At the r²SCAN level, the (11-24) face of NiAs-type MnSe in P6_3/mmc, no. 194 shows a surface formation energy of 0.6 J m⁻².
According to r2SCAN+rVV10, the (10-10) face of trigonal LiMg6CoTa4O18 in P3, no. 143 (spin polarisation off) has a surface formation energy of 1.6 J m⁻².
According to r²SCAN, the (01-12) face of rhombohedral Nb12SnGe3 in R-3c, no. 167 has a surface formation energy of 2.0 J m⁻².
According to r²SCAN, the (110) face of tetragonal ZnAl2Te4 in P-42c, no. 112 (remark: may be polar) has a surface formation energy of 0.5 J m⁻².
At the r²SCAN level, the (111) face of cubic Gd2Ge2O7 (remark: may be polar) shows a surface formation energy of 1.6 J m⁻².
At the r²SCAN level, the (110) face of tetragonal Cd3ZnS4 in I-42m, no. 121 shows a surface formation energy of 0.5 J m⁻².
According to r²SCAN, the (100) surface of MgZnSb4 in P41 has a surface formation energy of 0.5 J m⁻².
According to r2SCAN+rVV10, the (21-30) face of w-BAs has a surface formation energy of 1.5 J m⁻².
According to GGA-PBEsol, the (310) face of cubic Mg3SiN in Pm-3m, no. 221 has a surface formation energy of 1.0 J m⁻².
According to r²SCAN, the (131) face of orthorhombic ScWB4 in Cmmm, no. 65 has a surface formation energy of 2.4 J m⁻².
According to r²SCAN, the (111) surface of TaRu3C in Pm-3m has a surface formation energy of 2.0 J m⁻².
At the r2SCAN+rVV10 level, the (010) surface of Rb2TeS2 in Cmc21 shows a surface formation energy of 0.3 J m⁻².